Calculated properties

Formula, Space group, System, Method, Result
HgAl2Te2Cl4, P21, -, r2SCAN+D4, theoretical density 4.01 g/cm3; E_compound − E_competing phases 71 meV per atom
monoclinic (POCl3)(Cl2), Cm, -, r2SCAN+D4, theoretical density 1.90 g/cm3; E_compound − E_competing phases 24 meV per atom
trigonal Cs2Al2Sb2O7, P-3m1, -, r2SCAN+rVV10, theoretical density 4.52 g/cm3; E_compound − E_competing phases -32 meV per atom; energy of cohesion 5.02 eV atom⁻¹
hexagonal Cs3Rb3Se2S4, P-62m, -, r2SCAN+rVV10, theoretical density 3.44 g/cm3; E_compound − E_competing phases 45 meV per atom; energy of cohesion 2.97 eV atom⁻¹
TlAg3O3, P2/c, -, r²SCAN, theoretical density 8.47 g/cm3; E_compound − E_competing phases 23 meV per atom; energy of cohesion 3.10 eV atom⁻¹; DOS at EF 0.10 per eV per atom
Ca(SeH)Br, P63mc, -, r2SCAN+rVV10, theoretical density 3.16 g/cm3; E_compound − E_competing phases 61 meV per atom; energy of cohesion 3.57 eV atom⁻¹
monoclinic Li7N2F, Cm, -, PBEsol, theoretical density 1.74 g/cm3
orthorhombic RbInH2, Pmma, -, r²SCAN, theoretical density 3.68 g/cm3; E_compound − E_competing phases 32 meV per atom; energy of cohesion 2.16 eV atom⁻¹
half-Heusler NbFeBi, F-43m, -, r²SCAN, theoretical density 10.75 g/cm3; E_compound − E_competing phases 197 meV per atom; energy of cohesion 4.30 eV atom⁻¹
tetragonal Cs2BeMn2Se4, P4_2/mcm, -, r2SCAN+rVV10, theoretical density 4.64 g/cm3; energy of cohesion 3.75 eV atom⁻¹
tetragonal Sr2Cl3, P4_2/mcm, no spin, r²SCAN, theoretical density 2.80 g/cm3; energy of cohesion 3.98 eV atom⁻¹
orthorhombic EuW2B6, Immm, -, PBE, theoretical density 10.19 g/cm3; E_compound − E_competing phases 21 meV per atom; energy of cohesion 6.66 eV atom⁻¹; DOS at EF 0.36 per eV per atom